First-principles data

Task: estimate the DFT-LDA result for TiWP2 (P-3m1).
Answer: computed band gap 0.00 eV

Q: What does PET-OMAD-S (machine-learned potential) give for LiIrS2 (P-3m1)?
A: The bulk modulus is 73 GPa.

Task: estimate the HSE06@PBE result for K3OBr (Pm-3m).
Answer: computed smallest direct gap 2.417 eV

Task: estimate the HSE06 hybrid DFT result for RbLiMgO₂ (rubidium lithium magnesium oxide) (C2/m, monoclinic).
Answer: formation energy -1.95 eV per atom

Q: What does PET-OMAD-S (machine-learned potential) give for NaCl-type YSb?
A: The shear modulus (Hill average) is 35.28 GPa, the Young's modulus (Hill average) is 90.24 GPa, the elastic constant C11 is 160.8 GPa, the elastic constant C12 is 21.62 GPa, the elastic constant C44 is 21.56 GPa and the highest zone-centre vibration of the computed cell is 169.2 cm⁻¹.

Q: What does HSE06 hybrid DFT give for stannite Cu2CdSiTe4 (I-42m)?
A: The volume is 28.3 Å³ per atom.

Task: estimate the HISS result for intermetallic Nb₃Ru (Fm-3m, cubic) (pressurized to 10 GPa).
Answer: computed band gap 0.00 eV

Q: What does HSE06 hybrid DFT give for IrAsTe (P213)?
A: The computed smallest direct gap is 2.031 eV.

Q: What does r2SCAN meta-GGA give for intermetallic Ti₃Fe₂Pd (P4/mmm, tetragonal)?
A: The density of states within about 0.4 eV of the Fermi level is 0.606 states/eV per atom.

Q: What does DFT-LDA give for ZnCdHfO₄ (zinc cadmium hafnium oxide) (Amm2, orthorhombic) (remark: doubtful: it includes the strain energy of another functional's geometry)?
A: The formation energy is -2.41 eV per atom.

Task: estimate the r2SCAN meta-GGA result for Zn₄SSeTe₂ (Cm, monoclinic) (+3% uniaxial deformation along [010], cell otherwise fixed).
Answer: energy relative to the unstrained cell 6.626 meV/atom and uniaxial stress, positive in tension 2.772 GPa

Q: What does r²SCAN+SOC give for HfSeH₂ (Pmn2₁, orthorhombic) (uniaxial [100] strain of -1%)?
A: The energy relative to the unstrained cell is 0.839 meV/atom and the uniaxial stress, positive in tension is -2.270 GPa.

Q: What does HSE06 hybrid DFT give for NiWO4 (P2/c) (-3% biaxial strain in the (100) plane) (remark: not the ground state)?
A: The longest distance from W to its first shell of neighbours is 2.097 Å and the strain normal to the (100) plane is 3.115 %.

Q: What does HSE06 hybrid DFT give for intermetallic HfNbRuZn (I4/mmm, tetragonal)?
A: The lowest optical phonon at the zone centre (negative if imaginary) is 97.83 cm⁻¹.

Q: What does r²SCAN+SOC give for YZrInAl (P4mm)?
A: The density of states within about 0.2 eV of the Fermi level is 0.728 states/eV per atom.

Q: What does HISS give for intermetallic PdNi₄Zn₅ (P4/mmm, tetragonal)?
A: The computed band gap is 0.00 eV.

Task: estimate the r2SCAN meta-GGA result for TaNbCr₄C₄N₂ (Imm2, orthorhombic).
Answer: density of states within about 0.4 eV of the Fermi level 0.326 states/eV per atom, highest zone-centre vibration of the computed cell 688.0 cm⁻¹ and energy of mixing from NbCr2C2N and TaCr2C2N in the Amm2 structure 0.480 meV/atom

Q: What does PET-OMat-S (machine-learned potential) give for K2CaCdP2 (P-4m2)?
A: The lowest optical phonon at the zone centre (negative if imaginary) is 74.86 cm⁻¹, the mean lattice thermal conductivity at 300 K is 1.471 W/(m K), the lattice thermal conductivity across the c axis at 300 K is 1.724 W/(m K), the lattice thermal conductivity along the c axis at 300 K is 0.963 W/(m K) and the mean lattice thermal conductivity at 300 K with a single isotope of each element is 1.482 W/(m K).

Task: estimate the HSE06 hybrid DFT result for Hg2Zn4S3Se3 (P3m1) (+2% uniaxial strain along [0001]).
Answer: computed smallest direct gap 1.417 eV, energy relative to the unstrained cell 2.756 meV/atom and uniaxial stress, positive in tension 1.896 GPa

Q: What does r2SCAN meta-GGA give for CoNi4 (Immm)?
A: The lowest optical phonon at the zone centre (negative if imaginary) is 116.5 cm⁻¹.

Task: estimate the DFT (PBEsol) result for Nb₄AlC₂P (P-6m2, hexagonal).
Answer: resistivity at 300 K 21.1 μΩ cm

Q: What does rev-vdW-DF2 give for HfMo₃S₆Te₂ (P3m1, trigonal) (remark: doubtful: it includes the strain energy of another functional's geometry)?
A: The formation energy is -0.89 eV per atom.

Task: estimate the HSE06 hybrid DFT result for CsRbSe (cesium rubidium selenide) (F-43m, cubic).
Answer: computed band gap 2.62 eV

Q: What does HSE06 hybrid DFT give for GaMoO₄F (P4/nmm, tetragonal) (pressurized to 12 GPa) (remark: without LO-TO splitting)?
A: The highest zone-center phonon frequency is 1080 cm⁻¹.

Q: What does DFT (PBEsol) give for CrWPt8Pd2 (Fmmm)?
A: The volume is 14.7 Å³ per atom.

Q: What does B3LYP give for Cd₄HgSeTe₄ (I-4, tetragonal)?
A: The computed band gap is 1.33 eV.

Q: What does DFT (PBEsol) give for TiTa₂Si₂ (titanium tantalum silicide) (P4/mbm, tetragonal)?
A: The bulk modulus is 205 GPa.

Task: estimate the WC result for LiInSnTe₃Se (P1, triclinic).
Answer: computed band gap 0.83 eV

Q: What does HSE06 hybrid DFT give for C49 HfSi2 (Cmcm) (at 8 GPa) (remark: without LO-TO splitting)?
A: The highest zone-center phonon frequency is 477 cm⁻¹.

Task: estimate the N12 result for HgSc₂Se₂Te₂ (C2, monoclinic) (under biaxial strain of +1.5% in the (001) plane).
Answer: energy relative to the unstrained cell 1.474 meV/atom and mean in-plane stress, positive in tension 0.550 GPa

Q: What does rVV10 give for W₃Se₂Te₄ (P3m1, trigonal)?
A: The formation energy is -0.10 eV per atom.

Task: estimate the r²SCAN+SOC result for Rb₂SnF₂Cl₄ (C2/m, monoclinic).
Answer: mean electron effective mass 0.73 electron masses